First-principles data

Crystal; Space group; System; measured; Method; Remark; Formation energy [eV per atom]
MoO2; R3m; -; MoO2 (P21/c): formation enthalpy -589.5 kJ/mol (298 K); r2SCAN+rVV10; -; -2.10
ordered Ta2In0.5Ga0.5; C2/m, No. 12; -; -; r2SCAN; -; -0.01
wolframite-type manganese tungsten oxide; -; -; formation enthalpy -1305.4 kJ/mol (298 K); r2SCAN; not the ground state; -2.31
HfInN2; P4/mmm, No. 123; 1/1 superlattice; -; SCAN; -; -0.73
Ti2TaMoGeSi; Pm, No. 6; 2/2 superlattice; -; PBEsol; -; -0.44
LaNiSiN; P4/nmm, No. 129; -; -; PBEsol; -; -1.17
A15 V3Au; Pm-3n, No. 223; -; -; SevenNet-0 (machine-learned potential); -; -0.04
AlSbGa2Se4Te2; R3m, No. 160; 2/2 superlattice; -; rev-vdW-DF2; -; -0.38
MoWIrCo; P4/mmm, No. 123; 1/1 superlattice; -; r2SCAN; -; -0.06
Pd2AgZn; P4/mmm, No. 123; -; -; SOGGA11; -; -0.33
VMoGe4; Cmme; 2 + 2 superlattice; -; PBEsol; -; -0.24
3R-copper aluminum dioxide; -; -; -; BLYP; doubtful: it includes the strain energy of another functional's geometry; -2.26
Nb2Al3Pt3; Pmmm, No. 47; 1/1 superlattice; -; PET-MAD-S 1.6 (machine-learned potential); -; -0.68
AgCu3Au3In; P-6m2, No. 187; 3/3 superlattice; -; r2SCAN; -; -0.02
Ta4WRu3; P4/mmm; -; -; HSE06; -; -0.43
BaAg2Sb2; I4/mmm; -; -; SCAN; doubtful: it includes the strain energy of another functional's geometry; -0.55
zinc diarsenide; I4_122, No. 98; -; ZnAs2 (P21/c): formation enthalpy -10 kcal/mol (298 K); OFR2; -; -0.11
ordered Hg0.75Zn0.25Se0.25S0.25Te0.5; P3m1, No. 156; 1/1 superlattice; -; PBEsol; -; -0.21
Ni3Cd; P6_3/mmc, No. 194; -; -; MACE-MPA-0 (machine-learned potential); -; 0.11
SrPt3B; P4mm; -; -; PET-OMAD-S (machine-learned potential); -; -0.60
Mn2CoIrPt4; P4/mmm; 2 + 2 superlattice; -; PBEsol; not the ground state; -0.20
Zr2WAu; P4/mmm; -; -; r2SCAN; -; -0.27
ordered Hf1.5Zr1.5Pt2Ni; P-1, No. 2; 2/2 superlattice; -; r2SCAN+rVV10; -; -0.94
MnZnMo2O8; P-1; 2 + 2 superlattice; -; PBEsol; -; -1.88